With B3LYP-D3(BJ), we obtain for GeMe3(NHMe), 200 °C a reaction energy on oxide of -0.66 eV.